DFT results

Q: What does r²SCAN give for KCdCl3 (potassium cadmium trichloride) [Pnma, No. 62]?
A: The magnetic moment is 0.00 μ_B/atom.

Q: What does GGA-PBE give for Au1 Br1 O1 Sr1 [Cmcm, No. 63]?
A: The formation energy from the elements is -1.58 eV atom⁻¹.

Task: estimate the HSE result for Ag1 In1 S1 Se1 [I2_12_12_1, No. 24].
Answer: calculated direct band gap 1.22 eV

Q: What does r²SCAN give for Co2 Mn1 Pt2 [C2/m, No. 12]?
A: The highest magnetic moment on any atom is 3.85 Bohr magnetons, the saturation magnetization is 1.45 T, the absolute spin polarisation at the Fermi level is 44 % and the ferromagnetic stabilization energy relative to the lowest competing magnetic order is 29.8 meV per magnetic atom.

Task: estimate the r²SCAN result for Mn2 Re1 Ti5 [I4/mmm, No. 139].
Answer: atomic volume 15.6 Å3/atom

Q: What does r²SCAN+rVV10 give for B4C [Cm]?
A: The calculated direct band gap is 3.46 eV.
In experiments on B4C (icosahedral, R-3m), the band gap is 2.0 eV.

Task: estimate the r²SCAN+U result for Ba1 Co2 O6 Sr1 [P-6m2, No. 187] (remark: the magnetic order is undecided).
Answer: highest magnetic moment on any atom 0.96 Bohr magnetons, saturation magnetization 0.18 T and ferromagnetic stabilization energy relative to the lowest competing magnetic order 0.0 meV per magnetic atom

Q: What does rev-vdW-DF2 give for LuThTeBr5 [Pm]?
A: The magnetic moment is 0.00 μ_B/atom.

Task: estimate the r²SCAN+rVV10 result for Ca1 Te6 Th1 Y2 [C2/m, No. 12].
Answer: magnetic moment 0.00 μ_B/atom

Task: estimate the HSE result for Ca1 F6 Na1 Sc1 [P-3, No. 147].
Answer: calculated energy band gap 8.68 eV

Q: What does r²SCAN give for Ag3 Al2 Ca1 [P6/mmm, No. 191]?
A: The magnetic moment is 0.00 μ_B/atom.

Task: estimate the r²SCAN result for Ag1 Ba1 Gd1 Te3 [Cmcm, No. 63].
Answer: atomic volume 33.2 Å3/atom

Q: What does HSE give for KAsSe2 [Cc]?
A: The calculated energy band gap is 2.35 eV.

Q: What does r²SCAN give for Mn3Pt2CuSb3 [Imm2]?
A: The highest magnetic moment on any atom is 4.17 Bohr magnetons, the saturation magnetization is 0.87 T, the absolute spin polarisation at the Fermi level is 65 % and the ferromagnetic stabilization energy relative to the lowest competing magnetic order is 95 meV per magnetic atom.

Task: estimate the r²SCAN result for Cs2HgSn [P3121].
Answer: crystal density 4.96 g cm⁻³, energy relative to the most stable decomposition products 90 meV/atom and cohesive energy (E_coh) 1.53 eV atom⁻¹

Task: estimate the GGA-PBE result for C2 Mo1 V1 [P6_3/mmc, No. 194].
Answer: shear modulus μ 183 GPa and Young's modulus 460 GPa